Calculated properties

We ran r2SCAN on K3HoSi2O7 in P63/mcm (remark: 4f levels left out) and found that its calculated band gap E_g is 4.31 eV.

We ran r2SCAN on ZnRhTeO6 in P-31c, trigonal and found that its calculated full band gap of the gapped spin channel is 2.34 eV.

We ran r2SCAN+U on Ba4Pu3O10 in C2/m, monoclinic and found that its unsigned on-site spin magnetic moment (Pu, w/ SOC) is 3.37 μ_B.

When Rb3CaNp2O9 in P3m1 is calculated with r2SCAN+U, the total m_s (with SOC) is 0.94 μB per formula unit.

We ran HSE06 on C6H8KNO4 in C2/c and found that its calculated minimum vertical gap between the valence and conduction bands is 4.14 eV and its calculated electronic band gap E_g with SOC included is 4.12 eV.

When MgHf in P4/nmm is calculated with r2SCAN, the calculated electronic band gap E_g with SOC included is 0.00 eV.

We ran r2SCAN on Pd9AuZn2 in P4/mmm, tetragonal and found that its interband ε_2 at 0.5 eV is 144, its interband ε_2 at 0.75 eV is 54, its interband ε_2 at 1 eV is 32, its interband ε_2 at 1.25 eV is 26, its interband ε_2 at 1.5 eV is 22 and its interband ε_2 at 2 eV is 16.

We ran r2SCAN on ZrNi4P2 in P4_2/mnm, tetragonal and found that its 450 nm reflectance is 43 %, its 550 nm reflectance is 43 %, its 633 nm reflectance is 46 % and its 650 nm reflectance is 49 %.